DFT results

Task: estimate the ωB97M-V//r2SCAN+rVV10 result for the reaction InCp → In* + C5H5* (InCp = (cyclopentadienyl)indium) on amorphous HfO2 with 6.7×10¹⁴ OH/cm² (slab cell with a surface area of 1.19 nm²) (remark: not checked against measurements; one patch of a glass that a learned potential made).
Answer: final-state energy with products adsorbed, relative to reactants at infinite separation -0.44 eV